Simulation summary

PBEsol on r2SCAN geometries predicts that a Re dopant on a Co site (ReCo) in CoSi2 [Fm-3m] (remark: not checked against measurements) has a dissolution energy of Re with elemental bulk Re and Co as reference states of 2.61 eV.